{"formula": "double perovskite Ca2MnO6Re", "sg": "P2_1/c", "xc": "r²SCAN with the gap of HSE06, with independent particles", "248 nm k value of the film": 0.91, "refractive index n of the film at 248 nm": 2.52}
{"formula": "C4Hf3Zr", "sg": "Pm-3m", "xc": "r²SCAN, with independent particles", "248 nm k value of the film": 1.75, "refractive index n of the film at 248 nm": 2.55}
{"formula": "CoGaHf", "sg": "P-62m", "xc": "r²SCAN, with independent particles", "248 nm k value of the film": 2.68, "refractive index n of the film at 248 nm": 1.96}
{"formula": "Hg4TeSe3", "sg": "Pmn21", "xc": "r²SCAN+rVV10, with independent particles", "248 nm k value of the film": 1.09, "refractive index n of the film at 248 nm": 1.80}
{"formula": "MnScSi", "sg": "P-62m", "xc": "r²SCAN, with independent particles", "248 nm k value of the film": 1.85, "refractive index n of the film at 248 nm": 2.10}
{"formula": "C2HfNb2", "sg": "R-3m", "xc": "r²SCAN, with independent particles", "248 nm k value of the film": 2.41, "refractive index n of the film at 248 nm": 2.48}
{"formula": "CuInTi2", "sg": "I4/mmm", "xc": "r²SCAN, with independent particles", "248 nm k value of the film": 2.37, "refractive index n of the film at 248 nm": 2.14}
{"formula": "LiMn3O6", "sg": "Cm", "xc": "r²SCAN with the gap of HSE06, with independent particles", "248 nm k value of the film": 1.12, "refractive index n of the film at 248 nm": 2.85}
{"formula": "PbGe3Te4", "sg": "R3m", "xc": "r²SCAN+rVV10 with the gap of HSE06, with independent particles", "248 nm k value of the film": 2.40, "refractive index n of the film at 248 nm": 1.13}
{"formula": "Bi2In5Te", "sg": "Cm", "xc": "r²SCAN, with independent particles", "248 nm k value of the film": 2.39, "refractive index n of the film at 248 nm": 0.83}
{"formula": "LaNiCd", "sg": "Cmcm", "xc": "r²SCAN, with independent particles", "248 nm k value of the film": 2.22, "refractive index n of the film at 248 nm": 1.05}
{"formula": "AgCu4Zr", "sg": "F-43m", "xc": "r²SCAN, with independent particles", "248 nm k value of the film": 2.18, "refractive index n of the film at 248 nm": 1.98}
{"formula": "Mg8O16V5", "sg": "P1", "xc": "r²SCAN with the gap of HSE06, with independent particles", "248 nm k value of the film": 0.40, "refractive index n of the film at 248 nm": 2.20}
{"formula": "Pb2TeS", "sg": "R-3m", "xc": "r²SCAN with the gap of HSE06, with independent particles", "248 nm k value of the film": 2.40, "refractive index n of the film at 248 nm": 0.97}
{"formula": "rhombohedral CuFeO2", "xc": "r²SCAN+U with the gap of HSE06, with independent particles", "248 nm k value of the film": 1.52, "refractive index n of the film at 248 nm": 2.52}
{"formula": "Lu7Pd2Te2", "sg": "Imm2", "xc": "r²SCAN+rVV10, with independent particles", "248 nm k value of the film": 1.91, "refractive index n of the film at 248 nm": 2.21}
{"formula": "G-phase Al12Mn", "xc": "r²SCAN, with independent particles", "248 nm k value of the film": 3.25, "refractive index n of the film at 248 nm": 0.67}
{"formula": "Ag3AsO4", "sg": "P-43n", "xc": "r²SCAN with the gap of HSE06, with independent particles", "248 nm k value of the film": 0.34, "refractive index n of the film at 248 nm": 2.22}
{"formula": "CaC2-III", "sg": "C2/m", "xc": "r²SCAN with the gap of HSE06, with independent particles", "248 nm k value of the film": 0.32, "refractive index n of the film at 248 nm": 2.47}
{"formula": "Sr2FeO4", "sg": "I4/mmm", "xc": "r²SCAN, with independent particles", "248 nm k value of the film": 0.34, "refractive index n of the film at 248 nm": 1.69}
{"formula": "Pt6ScSn", "sg": "Fm-3m", "xc": "r²SCAN, with independent particles", "248 nm k value of the film": 2.36, "refractive index n of the film at 248 nm": 1.56}
{"formula": "S4SiY5", "sg": "I4/m", "xc": "r²SCAN, with independent particles", "248 nm k value of the film": 1.09, "refractive index n of the film at 248 nm": 2.27}
{"formula": "Ag17Cu23", "sg": "P1", "xc": "r²SCAN, with independent particles", "248 nm k value of the film": 1.79, "refractive index n of the film at 248 nm": 1.22}
{"formula": "Ca2IrO6Sn", "sg": "P2_1/c", "xc": "r²SCAN with the gap of HSE06, with independent particles", "248 nm k value of the film": 0.47, "refractive index n of the film at 248 nm": 2.00}